Within r2SCAN, ZrSnO4 (space group P-42_1m) is found to have a total-energy difference E − E(ordered I41md) of -0.246 meV per atom.
IrAlO4 (space group Pmmn) was studied in vdW-DF (remark: doubtful: it includes the strain energy of another functional's geometry), where its total-energy difference E − E(ordered I41md) equals 4.478 meV per atom.